Calculated properties

HSE12s run on Al1 Mg2 Y3 (space group P-3m1, trigonal), in the unit cell of Mg2Y3In finished: N(E) within ~0.2 eV of EF = 0.741 states/eV per atom
LAK run on Al1 Mg1 Pt2 (space group P4/mmm, tetragonal), +1% uniaxial deformation along [001] finished: N(E) within ~0.2 eV of EF = 0.251 states/eV per atom, average electron speed at the Fermi level = 8.330 10⁵ m/s
SG4 run on In2 Mg3 Si3 (space group Immm, orthorhombic) finished: N(E) within ~0.2 eV of EF = 0.330 states/eV per atom
r2SCAN meta-GGA run on Mo1 Pd8 V1 (space group P4/m, tetragonal) finished: N(E) within ~0.2 eV of EF = 0.825 states/eV per atom, G_Hill = 76.84 GPa, Young's modulus (Voigt–Reuss–Hill average) = 205.5 GPa, elastic stiffness coefficient c11 = 295.1 GPa, elastic stiffness coefficient c12 = 142.8 GPa, elastic stiffness coefficient c13 = 185.6 GPa
r2SCAN meta-GGA run on UAuCu4 (space group F-43m) finished: N(E) within ~0.2 eV of EF = 1.315 states/eV per atom, spin polarisation of the electronic states near the Fermi level = 60.34 %, max. atomic spin moment ms = 2.057 Bohr magnetons
r2SCAN meta-GGA run on Pb1 Pt7 (space group Fm-3m, cubic), +2% isotropic strain within the (110) plane (remark: doubtful: the average over energy may be far from the value at the Fermi level itself, and can even change the other way) finished: N(E) within ~0.2 eV of EF = 1.107 states/eV per atom
rVV10 run on Nb1 Pt1 S3 Se1 (space group P3m1, trigonal) finished: N(E) within ~0.2 eV of EF = 0.428 states/eV per atom, G_Hill = 29.18 GPa, Young's modulus (Voigt–Reuss–Hill average) = 72.81 GPa, elastic stiffness coefficient c11 = 151.1 GPa, elastic stiffness coefficient c12 = 42.29 GPa, elastic stiffness coefficient c13 = 22.46 GPa
DFT-LDA run on Pd2 V1 (space group Immm, orthorhombic) finished: N(E) within ~0.2 eV of EF = 0.847 states/eV per atom, average electron speed at the Fermi level = 3.941 10⁵ m/s
DFT (PBEsol) run on N3 Nb1 Ta1 Ti1 (space group P3m1, trigonal), under an applied pressure of 6 GPa finished: N(E) within ~0.2 eV of EF = 0.421 states/eV per atom
DFT-LDA run on Ag1 Au2 Sb1 (space group P4/mmm, tetragonal), in the unit cell of InAu2Sb (remark: doubtful) finished: N(E) within ~0.2 eV of EF = 0.371 states/eV per atom, average electron speed at the Fermi level = 10.13 10⁵ m/s
vdW-DF-cx run on ZrNb2Ti3Ge2Si (space group Amm2) finished: N(E) within ~0.2 eV of EF = 0.353 states/eV per atom
HSE06 hybrid DFT run on Al5 Cu2 Ti1 (space group I4/mmm, tetragonal) finished: N(E) within ~0.2 eV of EF = 0.262 states/eV per atom